Computed values

Task: estimate the GGA-PBEsol result for SrCa3Pt6Cu2 (R3m).
Answer: bulk modulus 128 GPa

Q: What does PET-MAD-S 1.6 (machine-learned potential) give for monoclinic Al₃GaP₂Sb₂ (#6)?
A: The bulk modulus is 65 GPa.

Task: estimate the AFQMC result for perovskite KZnF3 (Pm-3m) (at 20 GPa).
Answer: bulk modulus 167 GPa
Measurements on KZnF3 (perovskite, Pm-3m) at ambient pressure find a bulk modulus of 79.97 GPa (295 K, adiabatic, ultrasonic pulse).

Q: What does PET-OMat-S (machine-learned potential) give for rhombohedral WMo₆ (#166)?
A: The bulk modulus is 254 GPa.

Q: What does PET-OMAD-S (machine-learned potential) give for rhombohedral La₂PbSnO₆ (#148)?
A: The bulk modulus is 93 GPa.

Q: What does GGA-PBEsol give for trigonal Pt₃Cu₂ (#164)?
A: The bulk modulus is 240 GPa.

Q: What does GGA-PBEsol give for BaLa2Ag (P4mm)?
A: The bulk modulus is 25 GPa.

Task: estimate the GGA-PBEsol result for MgZrPd2 (P4/mmm).
Answer: bulk modulus 113 GPa

Task: estimate the PET-OMat-S (machine-learned potential) result for rhombohedral Mg₄HgSSe₄ (#160).
Answer: bulk modulus 46 GPa

Q: What does PET-OMAD-S (machine-learned potential) give for orthorhombic GaAlAsBi (#26)?
A: The bulk modulus is 50 GPa.

Q: What does SevenNet-l3i5 (machine-learned potential) give for hexagonal SrPdCd (#187)?
A: The bulk modulus is 38 GPa.

Task: estimate the MACE-MPA-0 (machine-learned potential) result for CdPb3S4 (Pm-3m).
Answer: bulk modulus 51 GPa